Simulation summary

Formula, Symmetry, Method, States at the Fermi level [per eV per atom]
CeMg2Si2, P4/mmm, r2SCAN meta-GGA, 0.51